According to GW (G₀W₀@PBE), hexagonal TaGaC2 [P63mc, No. 186] has a computed direct band gap of 1.483 eV.

According to DFT (PBE), InAlO3 [R-3c] has a hole eff. mass (directional harmonic avg.) of 1.867 m₀.

At the r2SCAN meta-GGA level, orthorhombic Sn8PtPd [C222, No. 21] (under uniaxial strain of -1.5% in the [100] direction) shows an average volume per atom of 24.0 Å³ per atom.

At the DFT (PBEsol) level, monoclinic ordered Si0.5Sn0.5 [Cm, No. 8] (biaxially strained by +1% in the (001) plane) shows an average volume per atom of 27.0 Å³ per atom.

At the MACE-MPA-0 (machine-learned potential) level, orthorhombic Ga4Ta2ScYAs4 [C222, No. 21] (under uniaxial strain of -1% in the [100] direction) shows a strain energy Es of 0.805 meV atom⁻¹ and a σ_uniaxial (tensile > 0) of -1.553 GPa.

At the HSE06@PBE level, trigonal PtSnS4 [P-3m1, No. 164] shows a computed band-gap energy of 1.30 eV.

At the DFT (PBE) level, monoclinic WO3 [P21/c, No. 14] (uniaxially strained by +1.6% along [001], zero transverse strain) (remark: doubtful: a control may not isolate what it is meant to, or may not be quite as described) shows a computed band-gap energy of 1.16 eV. Measurements on unstrained WO3 (P21/c) find a band gap of 2.6 eV.

According to DFT (PBE), AlB2-type TaB2 [P6/mmm, No. 191] has a basal-plane resistivity scaling figure of merit (ρ0λ) of 5.909 10⁻¹⁶ Ω m² and a ρλ product along [001] of 5.604 10⁻¹⁶ Ω m².

At the PET-MAD-S 1.6 (machine-learned potential) level, tetragonal AlGa2As2Sb [I-4m2, No. 119] shows an average volume per atom of 24.8 Å³ per atom.

At the HSE06 hybrid DFT level, rutile MgF2 shows a computed direct band gap of 9.518 eV. Experimentally, MgF2 (P42/mnm) has a band gap of 12.2 eV.

At the GFN1-xTB (tight binding) level, Bi3Te2Se [P3m1] (-0.8% biaxial strain in the (0001) plane) shows a strain energy Es of 0.688 meV atom⁻¹ and an avg. in-plane stress (+ = tension) of -0.461 GPa.

At the r2SCAN meta-GGA level, orthorhombic V2FeMg2O8 [Cmce, No. 64] shows a magnetic moment per atom of 0.31 μB/atom.